AgSe9Zn8 (P1), short dopant–dopant distance by optB88-vdW => calculated largest energy gap near the Fermi level 0.919 eV, calculated occupied-unoccupied gap 0.000 eV
CaMg2S3 (Immm), (010) surface, 10.8 Å film by DFT-PBEsol => specific surface energy 0.43 J m-2
FeGaMnNi (F-43m), cadmium dopant on a gallium site (Cd_Ga), 1 of 8 replaced by DFT-r2SCAN => unit-cell edge length a 5.754 Å, ⟨d⟩ from the doped site to its 8 NNs 2.579 Å, lattice volume change on a per-atom basis 1.915 %
H4Na2Ni (I4/mmm), neutral sodium-site vacancy (V_Na), 35-atom cell, μ_i = μ_i(pure element) by DFT-r2SCAN => formation energy 0.99 eV
Cu2SnZr (P6_3/mmc), tantalum dopant on a zirconium site (Ta_Zr), 1 of 8 replaced by DFT-HSE06 => density of states N(E) averaged over approximately E_F ± 0.4 eV 0.288 states/eV per atom
vanadium digermanide (P6_222) by DFT (LDA) => density of states N(E) averaged over approximately E_F ± 0.4 eV 0.530 states/eV per atom
barium azide(0 1 0) (P2_1/m), slab thickness = 6.5 Å by DFT-r2SCAN => specific surface energy 0.36 J m-2
PdPtRuTa (Pmmm), neutral tantalum-site vacancy (V_Ta), 32-site supercell by DFT-r2SCAN => density of states N(E) averaged over approximately E_F ± 0.4 eV 0.770 states/eV per atom
CMn2Sc2Si2(1 0 0) (I4/mmm), slab thickness = 9.4 Å by DFT-r2SCAN (remark: doubtful) => height difference between the highest and lowest nuclei in the film 8.106 Å
Cu5GePt4 (P-1) by PET-OMat-S (machine-learned potential) => frequency of the lowest Γ-point optical mode (negative values denote imaginary frequencies) 67.34 cm^-1
NbSe8TaW2 (P3m1), indium dopant on a tungsten site (In_W) (site 2 of 2), 1 of 8 replaced by rVV10 => density of states N(E) averaged over approximately E_F ± 0.4 eV 0.541 states/eV per atom
Pt6SnZr (P4/mmm) by N12 => density of states N(E) averaged over approximately E_F ± 0.4 eV 0.329 states/eV per atom
Ca3SrZn2(1 0 1) (P4/mmm), slab thickness = 14.3 Å by r2SCAN-L => work function 2.99 eV
palladium(II) selenide(11-20) (R3m), slab thickness = 5.3 Å by rMS-RPBEl => density of states N(E) averaged over approximately E_F ± 0.2 eV 0.564 states/eV per atom
GeMoO8Y2 (I-4), gallium dopant on a germanium site (Ga_Ge), 1 of 4 replaced by DFT-r2SCAN => ΔE_sub 2.17 eV
Ag2CuFrSe2 (C2/m), neutral silver-site vacancy (V_Ag), 24-atom cell, μ_i = μ_i(pure element) by DFT-HSE06 (remark: doubtful: it includes the strain energy of another functional's geometry) => formation energy 1.61 eV
BaSe4TiZn(1 0 0) (P4/nbm), slab thickness = 4.1 Å by vdW-DF-cx => ionisation energy 5.46 eV
Cu2NiRu (R3m) by DFT-PBEsol => atomic volume 11.8 Å3/atom
YCoGe2 (Cmcm), (001) surface, 6.1 Å film by DFT-PBEsol => work function 4.24 eV
Ge3Si2Sn (P2_1) by DFT-PBEsol => calculated largest energy gap near the Fermi level 0.334 eV, calculated occupied-unoccupied gap 0.334 eV
Bi4Ni(1 0 0) (P4/nbm), slab thickness = 13.0 Å by DFT (LDA) => calculated band gap 0.00 eV
Al2InP2Sb(1 0 0) (I-4m2), slab thickness = 6.2 Å by DFT-r2SCAN => ionisation energy 5.05 eV
F2O2Rb(1 0 0) (C2/m), slab thickness = 6.7 Å by HSEsol => density of states N(E) averaged over approximately E_F ± 0.2 eV 0.166 states/eV per atom
Fe13Ge3 (Pm-3m) by PBEsol+DMFT => highest long-lived on-site d-electron moment in the paramagnetic (PM) phase 2.415 μB, maximum equal-time d-shell moment 2.647 μB